First-principles data

According to HSE06, K2MnSe2 (Ibam) has a computed direct band gap of 3.33 eV.
At the r²SCAN level, Cu2CdIn2Se5 (C2221) shows a bulk modulus B0 of 59 GPa.
According to r²SCAN, Ti5O2 (C2/c) has a ρph(300 K) along the most conductive axis of 66.20 μΩ-cm.
According to the Bethe-Salpeter equation (on r2SCAN's bands), K4MgCl6 (Im-3m, cubic) has a Bethe-Salpeter binding energy Eb of the first singlet exciton of 1.159 eV, an E(S1) − E(T1) of 112.2 meV, a lowest bright exciton oscillator strength for optimally polarised light of 6.1 per nm³, a total oscillator strength per unit volume of the lowest-energy bright exciton of 6.11 per nm³, an energy of the first non-dark singlet exciton relative to the lowest singlet of 0.000 meV and an energy of the first bright exciton relative to the lowest singlet exciton of 0.000 meV.
According to r2SCAN, with independent particles, TaMn2Pt9 (P4/mmm) has an imaginary part of the film's refractive index at 248 nm of 2.66 and a thin-film refractive index (n) at λ = 248 nm of 1.35.
According to Boltzmann equation in r2SCAN, ordered Ta0.5Nb0.5O2 (I41/a, tetragonal) (temperature: 300) has a r2SCAN BTE mode-averaged phonon linewidth normalized by frequency at 300 K of 3.16 % and a r2SCAN BTE coherent share of κ_lat at 300 K of 23.31 %.
According to r2SCAN+rVV10, ZnIn2SnO6 (R3, rhombohedral) has a theoretical density of 7.08 g/cm³, an energy relative to the most stable decomposition products of 33 meV atom⁻¹ and a cohesive energy Ec of 4.56 eV per atom.
According to r2SCAN+D4, Sb4As3 (R-3m, rhombohedral) has a theoretical density of 6.31 g/cm³, an energy relative to the most stable decomposition products of 18 meV atom⁻¹ and a DOS at EF of 0.11 per eV per atom.
According to r2SCAN+rVV10, Li3Cd2In3 (R3m, rhombohedral) has a magnetic moment of 0.00 μ_B/atom.
According to r²SCAN, Ta3NbC4 (Cmmm) has a root-mean-square band velocity at EF of 8.60 10⁵ m/s, an unscreened plasma frequency along a of 7.02 eV, a b-axis plasma frequency of 7.38 eV and an ωp,c of 7.48 eV.
According to PBEsol, for the best-conducting or the mean polarisation, Nd2Cu2Cd (Cmmm) (wavelength: 633, thickness: 10) (remark: above a zero of ε1 at 4.08 eV that is too damped to count) has a lowest plasmon energy ħω_p (highest-conductivity or averaged polarization) of 11.95 eV.
According to r2SCAN+U, with HSE06's ε∞, TlGdMo2O8 (Pbcn, orthorhombic) has a highest optical phonon frequency for q → 0 including the nonanalytic term of 949 cm^-1 and a greatest of the three principal refractive indices of 1.93.
At the r²SCAN level, the (11-22) Hf6ON2 surface (P-31m, trigonal) shows a vacuum work function of 2.99 eV.
At the strained cells' levels (r2SCAN, without spin-orbit coupling) level, orthorhombic InS (Pnnm) shows a deformation potential constant for holes of 2.4 eV.
According to r2SCAN+rVV10, LiNb2B6 (P6/mmm, hexagonal) has an unscreened plasma frequency along a of 5.09 eV, a b-axis plasma frequency of 5.09 eV, an ωp,c of 3.98 eV and an ωp (maximum over directions) of 5.09 eV.
At the HSE06 level, Ba2LaAg5S6 (C2/m, monoclinic) shows a computed direct band gap of 2.43 eV.
At the HSE06 level, CaBe2P2 (P-3m1, trigonal) shows a hole Fermi surface complexity factor (HSE06) of 1.2, a HSE06 hole effective mass along the lightest direction of 0.33 m0, a HSE06 hole effective mass along the heaviest direction of 0.63 m0, a smallest HSE06 direct gap between the top two valence bands near the band edge of 0.04 eV, an assured hole complexity factor calculated with the HSE06 hybrid functional of 1.2 and an assured valence-band density of states effective mass at the HSE06 level of 0.44 m0.
At the PBEsol level, the (101) Y4Pd3Ga16 surface (P4/mmm, tetragonal) shows a surface energy σ of 1.13 J/m^2.
At the r²SCAN level, Sc12Ni6In (Im-3, cubic) shows a theoretical density of 4.56 g/cm³, an energy relative to the most stable decomposition products of 13 meV atom⁻¹, a cohesive energy Ec of 4.52 eV per atom and a DOS at EF of 0.88 per eV per atom.
According to Boltzmann equation in the hybrid HSE06, with Te's mass set to 79, CuGeAsTe (R3m, rhombohedral) (temperature: 300, mass of: Te, mass: 79.0) has an average fractional linewidth Γ/ω at T = 300 K from the HSE06 phonon BTE with a fictitious mass for one atomic species of 1.25 %, a relative coherence contribution to the lattice thermal conductivity at 300 K (BTE, HSE06, mass of one element modified) of 0.50 %, a relative contribution of four-phonon processes to the scattering of heat-carrying modes at 300 K, from the HSE06 Boltzmann transport equation with the atomic mass of one element modified of 10.7 % and a MFP above which phonons carry half of the heat at 300 K (HSE06 Boltzmann transport, mass of one element altered) of 70.8 nm.
According to r²SCAN, NiAsO3 (P-31m, trigonal) has a formation energy per atom of -1.22 eV per atom.
According to G0W0@r2SCAN, with spin-orbit coupling where it matters, averaged at 300 K, over all directions, BeAl2SiN4 (I-42m) has an avg. mh* at the G0W0 level of 1.21 m0.
At the r2SCAN+U level, VO (Pmmn) shows a shear modulus μ of 105 GPa and an elastic modulus of 264 GPa.
According to r²SCAN, delta′-niobium nitride has a fraction of the positive contribution to thermal expansion canceled by modes with negative Grüneisen parameters at 300 K (r2SCAN) of 0.00 % and a fully quasi-harmonic mean linear thermal expansivity at T = 300 K computed with r2SCAN of 5.0 ppm/K. Experiment gives NbN (phase not stated) a linear thermal expansion coefficient of 10.1 10⁻⁶/K (293 to 543 K).